Computed values

Compound, Symmetry, System, Functional, Remark, Result
calcium metavanadate, C2/m, at 300 K, r²SCAN, -, phonon frequency below which 50% of the heat is carried 80 cm^-1; phonon frequency below which 90% of the heat is carried 385 cm^-1
K2AgTaS4, Fddd, -, r2SCAN+rVV10, has imaginary modes, minimum phonon frequency (negative if imaginary) -25 cm^-1; highest phonon frequency ω_max 436 cm^-1
SrMnSbF, P4/nmm, -, r²SCAN, -, mean onsite force constant of the strontium atoms 81 N/m; mean onsite force constant of the manganese atoms 91 N/m; mean onsite force constant of the antimony atoms 112 N/m; mean onsite force constant of the fluorine atoms 62 N/m
NH4CdCl3, Pnma, -, r2SCAN+rVV10, -, formation energy per atom -0.95 eV/atom
CaHfV2O8, I-4m2, -, r²SCAN, -, calcium phonon band centre 253 cm^-1; hafnium phonon band centre 137 cm^-1; vanadium phonon band centre 430 cm^-1; oxygen phonon band centre 440 cm^-1
KBaMnO4, Pnma, -, r2SCAN+U and HSE06, -, optical permittivity ε_opt 3.30; ε_ion 9.35; refraction index 1.82; linear birefringence 0.052; sub-gap reflectivity R 0.084; electronic polarisability 12.0 Å³ per formula unit
Cs3CdI5, Pnma, -, r2SCAN+rVV10 and r2SCAN, -, position of the strongest infrared absorption band 162 cm^-1; intensity of the strongest IR band 67.4 km/mol; IR intensity summed over all modes 376 km/mol; maximum polar LO phonon wavenumber 170 cm^-1
ZrTe5, Cm, electrons, r2SCAN with spin–orbit coupling, "The undoped crystal's own electrons and holes change the coefficient by 10 μV/K or more up to 10¹⁸ per cm³ at 300 K, up to 10¹⁹ at 600 K and up to 10²⁰ at 900 K, and the second set's often at heavier doping and lower temperature too. Those values, of which some even have their sign reversed, hang on the gap, and on giving electrons and holes the same relaxation time. r2SCAN usually makes a gap too narrow. HSE06 gives these bands a gap of 0.29 eV", maximum PF/τ at 300 K 11 ×10¹⁰ W/(m K² s); maximum PF/τ at 600 K 37 ×10¹⁰ W/(m K² s); maximum PF/τ at 900 K 59 ×10¹⁰ W/(m K² s)
Ba2Bi2O2Te3, C2/m, at 300 K, r2SCAN+rVV10, -, phonon thermal conductivity 1.6 W/mK; isotopically pure κ_ph 1.6 W/mK; κ_ph with boundary scattering for 100 nm grains 1.3 W/mK; phonon thermal diffusivity 1.2 mm²/s; volumetric specific heat at constant volume 1.30 MJ/(m³ K); heat-capacity-weighted anharmonic phonon linewidth as a percentage of frequency 1.7
Mg2ZnN2, C2/m, hole-type charge carriers, r2SCAN with spin–orbit coupling, "The undoped crystal's own electrons and holes change the coefficient by 10 μV/K or more up to 10¹⁹ per cm³ at 900 K, and the second set's often at heavier doping and lower temperature too. Those values hang on the gap, and on giving electrons and holes the same relaxation time. r2SCAN usually makes a gap too narrow. HSE06 gives these bands a gap of 1.71 eV", thermoelectric power (TEP) at 900 K with doping of 1e+18 per cubic centimetre 190 μV/K; thermoelectric power (TEP) at 900 K with doping of 1e+19 per cubic centimetre 621 μV/K; thermoelectric power (TEP) at 900 K with doping of 1e+20 per cubic centimetre 435 μV/K; thermoelectric power (TEP) at 900 K with doping of 1e+21 per cubic centimetre 234 μV/K
KPt2S3, R-3m, -, r²SCAN, -, position of the strongest infrared absorption band 322 cm^-1; intensity of the strongest IR band 305 km/mol; IR intensity summed over all modes 491 km/mol; maximum polar LO phonon wavenumber 334 cm^-1
SrRh2(P2O7)2, P-1, at 600 K, r²SCAN, -, intragranular κ_lat along the a axis (grain size 100 nm) 1.7 W/mK; b-axis lattice thermal conductivity of a single 100 nm grain 1.8 W/mK; lattice thermal conductivity κ_L of an individual 100 nm crystallite along the c axis 1.6 W/mK